Simulation summary

At the r²SCAN+rVV10 level, YAsS₄ (P1̄, no. 2) shows an E_f of -1.02 eV atom⁻¹.
At the r2SCAN meta-GGA level, a randomly mixed alloy of MgₓCa₁₋ₓCN₂ (x = 0.5) (R3̄m, no. 166) shows an E_f of -0.87 eV atom⁻¹.
At the r2SCAN meta-GGA level, Cu3Co(PO4)4 (Pm) shows an E_f of -1.63 eV atom⁻¹.
According to r2SCAN meta-GGA, BaMg2Si2 (I4/mmm) has an E_f of -0.40 eV atom⁻¹.